First-principles data

* amorphous Si3N4 with 4.3 NH2 and 4.3 NH per nm², reaction [CH3O3S]* + HfCl4 → Cl* + [CH3O3S]HfCl3 at a full inhibitor layer of methanesulfonic acid (bound by MeSO3H + NH2* → CH3SO3* + NH3; 3.4 per nm²), less one molecule per cell,, 1.16 nm² cell: r²SCAN+rVV10 (remark: one patch of a glass that a learned potential made; the slab has a lower form) QTAIM charge of the reacting Si atom at the transition state 3.17 e, QTAIM charge of the reacting O atom at the transition state -1.42 e, QTAIM charge of the reacting Hf atom at the transition state 2.52 e, QTAIM charge of the reacting Cl atom at the transition state -0.76 e
* amorphous SiO₂ surface with an OH density of 4.1 nm⁻², reaction O-[C3H9Si]* + Ir(acac)3 → O-Ir(acac)2* + [C3H9Si]acac (Ir(acac)3 = tris(acetylacetonato)iridium) at a full inhibitor layer of (dimethylamino)trimethylsilane (bound by SiMe3(NMe2) + H* → SiC3H9* + C2H7N; 2.8 per nm²), less one molecule per cell,, in-plane cell area 1.45 nm²: r²SCAN+rVV10 (remark: one patch of a glass that a learned potential made; the slab has a lower form) QTAIM charge of the reacting Si atom at the transition state 2.98 e, QTAIM charge of the reacting Ir atom at the transition state 1.60 e